Formula & System & Method & Remark & Result \\
\hline
Ru(0001) with 1.0 F/nm² on the terrace & etch step *RuF3 + *F → RuF4(g) (the Ru is an adatom, and takes F from the terrace), 1.01 nm² slab cell & RPBE//r²SCAN+rVV10 & not checked against measurements; the open-shell product is less sure & reaction energy to the separated products 2.93 eV \\
CH$_2$NH$_2$* → CHNH$_2$* + H* on C49 TiSi$_2$(021) (Si-terminated, a < c < b setting) & - & rev-vdW-DF2 & this method missed its lab check & reaction barrier measured from the adsorbed reactant 1.32 eV \\
isolated Br⁰–Pd⁰ atom pair & head-on impact, CM-frame energies, lowest electronic state obtained & scalar-relativistic ωB97M-V & not checked against measurements & turning-point distance for a collision energy of 1000 eV 0.649 Å; turning-point distance for a collision energy of 3000 eV 0.4646 Å \\
Σ13 [001](320) symmetrical tilt grain boundary in fcc rhodium & - & LAK + Landauer transport & the same calculation in r2SCAN missed its lab check & resistance-area product 0.231 fΩ m²; mean electron reflectance 35.3 %; Landauer conductance per unit area 1.527 ×10¹⁵ S/m² \\